Mo₂Ta₂SSe₇ (space group P3m1); rVV10; density of states within about 0.4 eV of the Fermi level: 0.365 states/eV per atom
TiSn3O8 (space group P3m1); SCAN (remark: doubtful: it includes the strain energy of another functional's geometry); energy of formation: -1.8 eV per atom
ordered Cd₀.₅Zn₀.₅O (space group Pmn2₁); HSE03; calculated smallest direct gap: 1.407 eV
VTiZrN₃ (space group P3m1); r2SCAN meta-GGA; density of states within about 0.2 eV of the Fermi level: 0.493 states/eV per atom; shear modulus (Hill average): 168.3 GPa; Young's modulus (Hill average): 421.4 GPa; elastic constant C11: 479.0 GPa; elastic constant C12: 146.6 GPa; elastic constant C13: 206.1 GPa
Ti₂ZrHfPb₄O₁₂ (space group I4mm); DFT (PBEsol); volume: 13 Å³ per atom
gallium germanium telluride, neutral Ge vacancy in a sheet, 24-atom cell, chemical potentials of the pure elements; PET-OMat-S (machine-learned potential); defect formation energy: 2.1 eV
MgZn5S6 (space group Cm), neutral S vacancy (site 1 of 6), 36-atom cell, from the pure elements; r2SCAN meta-GGA; defect formation energy: 4.2 eV
RuCoNi (space group P21/m), (001) surface, 12.3 Å film; RPBE; density of states within about 0.2 eV of the Fermi level: 1.615 states/eV per atom; spin polarisation near the Fermi level: -22.75 %; largest spin moment on one atom: 1.636 μB
Al₅GaN₆ (space group P3m1), Si-for-Al substitution (site 3 of 5), Si doping level: 5%; HSE03 (remark: doubtful); net spin moment of the cell: 0.000 μB; largest spin moment on one atom: 0.000 μB
ZnBe₂F₆ (space group C222); DFT (PBEsol); energy of formation: -2.9 eV per atom
tausonite (STO), Ag-for-Sr substitution, 1 in every 8 substituted; DFT (PBEsol); substitution energy: 7.9 eV
VCo2Sn (space group Fm-3m), Pb substituting for Sn, 1 in 8; DFT (PBE); density of states within about 0.4 eV of the Fermi level: 0.862 states/eV per atom; net spin moment of the cell: 24 μB; largest spin moment on one atom: 1.057 μB
ordered Cd₀.₈Hg₀.₂S (space group R3m); PET-OMat-S+D3(BJ) (machine-learned potential); elastic constant C44: 14.17 GPa
TaSiC₂ (space group R3m), neutral Li interstitial, cell size N_atoms = 28; r2SCAN meta-GGA; density of states within about 0.4 eV of the Fermi level: 0.259 states/eV per atom
BiSnSbTe₄ (space group R3m), 2D sheet, 2 monolayers; SCAN; electron affinity: 4.4 eV
Cs3K3ZnSe4 (space group P63mc); DFT (PBEsol); calculated band gap: 1.6 eV